Computed values

Al2CS (#122) by DFT-PBEsol -> B_0 117 GPa
CuB2GeO6 (#148), cell parameters taken from CdB2GeO6 by DFT-r2SCAN -> average DOS within approximately ±0.2 eV of the Fermi level 0.488 states/eV per atom, spin polarisation in the vicinity of the Fermi level -100 %, maximum local spin moment 0.676 Bohr magnetons